DFT results

DFT (r2SCAN) gives hexagonal BP2Ru3Sc3 (P-62m) an elongation of the equilibrium shape of 1, a flatness of the equilibrium shape of 1.08, a share of the equilibrium shape on its main form of face of 47 %, a mean surface energy of the equilibrium shape of 2.147 J/m², a formation energy of a 5 nm particle of -0.915 eV per atom and a sphericity of the equilibrium shape of 0.96. PET-MAD, on structures that it relaxed and DFT didn't predicts that the (10-10) trigonal MoO6Sc2 surface (P321) (remark: on (10−10), C next to Sc, H to O) has an energy of CH4's fragments side by side by a learned potential, which relaxed the structures of 0.29 eV. HSE06+D3 predicts that trigonal MoSeTe (P-3m1) has a computed least direct gap of 1.81 eV, a computed band gap with spin-orbit coupling of 0.66 eV, a density of 8.04 g/cm³ and an energy above competing phases of 29 meV/atom. DFT (r2SCAN) gives the (10-14) surface of rhombohedral LaGaO3 (R-3c) an ionization energy of 6.43 eV. r2SCAN+rVV10 predicts that the (-111) triclinic ordered GaSe0.5S2.5 surface (P1) has a surface energy of 0.23 J/m2. NEVPT2 predicts that rhombohedral In3Na3O8Pt (R-3m) has an energy of Cr³⁺'s ⁴T2 band of 1.968 eV and an energy of Cr³⁺'s ⁴T1(F) band of 2.98 eV. As measured, CaCuO2 (P4/mmm) has a band gap of 1.5 eV. r2SCAN+U predicts that infinite-layer CaCuO2 has a computed band gap of 0.85 eV. Experimentally, AgInS2 (chalcopyrite, I-42d) has a density of 5 g/cm³ (low-temperature form). DFT (r2SCAN) predicts that AgInS2 (Pna21) has a density of 4.83 g/cm³, an energy above competing phases of -31 meV/atom and a cohesive energy of 3.37 eV/atom.